First-principles data

(110)-oriented silicon terminated with one hydrogen per topmost surface atom, reaction AsH3 → AsH2* + H* (opening one of the surface's Si-Si bonds), in-plane cell area 1.25 nm² | ωB97M-V//r2SCAN+rVV10 (remark: r2SCAN+rVV10 missed its lab check on barriers) | ΔE‡ (from the adsorbed state): 2.29 eV | transition-state energy relative to the separated reactants: 2.10 eV
amorphous SiO2 with 4.1 OH per nm², etch step (*O)3SiF + HF(g) + iPrOH(g) → (*O)2SiF2 + *OH + CH3(CH(CH3)(OH))(g) (HF breaking the Si-O back bond, with iPrOH as the proton's relay), at the Si that starts bonded to F at 1.58, O at 1.60, O at 1.61 and O at 1.63 Å, whose 1.61 Å bond breaks, 1.45 nm² cell | r2SCAN+rVV10 (remark: this method missed its lab check on barriers; one patch of a glass that a learned potential made; one site of one small amorphous model; the reference surface relaxed to a lower form; the surface is metastable, as it has a lower form) | intrinsic activation barrier (referenced to the adsorbed reactants): 0.81 eV | transition-state energy relative to the separated reactants: -0.58 eV | E_a,rev (from adsorbed products): 1.49 eV